r²SCAN predicts that Sc₆GaS₅ (scandium gallium sulfide) (C2/m) has an average net Bader charge per Sc atom of 1.62 e, an average net Bader charge per Ga atom of -1.88 e and an average net Bader charge per S atom of -1.57 e.